Calculated properties

[hybrid DFT (HSE06)] ZnRbP (P6₃/mmc): computed bandgap energy = 1.42 eV
[sX-LDA] NaKPo (P4/nmm): computed bandgap energy = 1.41 eV
[DFT (PBEsol)] In₃AuPt (P2/c), 2/2 superlattice: computed bandgap energy = 0.00 eV
[DFT (PBEsol)] titanium monoselenide (P6̄m2): computed bandgap energy = 0.00 eV
[HSE12s] ScLuCs₂Te₄ (R3̄m), 1/1 superlattice: computed bandgap energy = 1.81 eV
[TASK] ordered Ti₃Ta₀.₅Nb₀.₅ (Pmm2), 1/1 superlattice: computed bandgap energy = 0.00 eV
[AM05] PdNi2 (P-3m1): computed bandgap energy = 0.00 eV
[DFT (PBEsol)] AgPtRh (P2/m), 1/1 superlattice: computed bandgap energy = 0.00 eV
[HSE03] InSb₂Se, nanosheet, bilayer, 180° twist, Sb on top of Se: computed bandgap energy = 0.00 eV
[r²SCAN+D3(BJ)] SrH2S2, sheet: computed bandgap energy = 4.57 eV
[N12-SX] CoNbSi (F4̄3m): computed bandgap energy = 1.71 eV
[QSGW] beta-cristobalite SiO2 (I-42d): computed bandgap energy = 10.52 eV; vs experimental value: SiO2 (amorphous, fused silica): band gap 9.0 eV (298 K)
[DFT (PBEsol)] Pt2SnGeO2 (Pc), 1 + 1 superlattice: computed bandgap energy = 0.58 eV
[HISS] Sn₂Co₂Cu₂AuAg (Pmmm), 1/1 superlattice: computed bandgap energy = 0.00 eV
[DFT (PBEsol)] RhFeTi₂ (Fm3̄m): computed bandgap energy = 0.00 eV
[hybrid DFT (HSE06)] tetragonal scheelite BVO: computed bandgap energy = 3.26 eV
[DFT (r2SCAN)] Ag₂CaSr₃Sb₂ (P4̄m2): computed bandgap energy = 0.21 eV
[HSEsol] ZnAlAu (P4/nmm), 1/1 superlattice: computed bandgap energy = 0.00 eV
[rVV10] AlAuHf₂ (I4/mmm): computed bandgap energy = 0.00 eV
[B3LYP] Sn₂In₂SrBaH₂ (Pc), 2/2 superlattice: computed bandgap energy = 1.26 eV
[HISS] Fe₃MnZr₂Hf₂ (P4mm), 2/2 superlattice (remark: doubtful: the cell isn't fully relaxed): computed bandgap energy = 0.00 eV
[HISS] BiAl₂Cs₂AsH₂ (P3m1), 1/1 superlattice: computed bandgap energy = 0.95 eV
[HISS] AlFeCo₂ (Fm3̄m): computed bandgap energy = 0.00 eV
[hybrid DFT (HSE06)] SnPt₅ (Cmmm): computed bandgap energy = 0.00 eV